Simulation summary

[isotropic Eliashberg theory in r2SCAN] NiBe₇ (#225), spin-orbit: if heavy: superconducting temperature by isotropic Eliashberg theory in r2SCAN, with any correction for spin-orbit coupling = 0.8 K
[r2SCAN+rVV10] Sr₉O₇ (#164): shear modulus = 22 GPa, Young's modulus = 59 GPa
[DFT (r2SCAN)] La₂MgSiO₆ (#148), (10-14) facet: ionization energy = 6.2 eV
[Boltzmann equation in r2SCAN] La₂CdPdO₆ (#14): share of the lattice thermal conductivity that is tunnelling between modes at 300 K by the Boltzmann equation in r2SCAN = 13.96 %, ratio of the best direction's lattice thermal conductivity to the worst's at 300 K by the Boltzmann equation in r2SCAN = 1.09, lattice thermal conductivity in its worst direction at 300 K by the Boltzmann equation in r2SCAN = 2.90 W/(m K), mean width of the phonons, as a share of their frequency, at 300 K by the Boltzmann equation in r2SCAN = 3.03 %, mean lattice thermal conductivity in r2SCAN at 300 K = 3 W/(m K)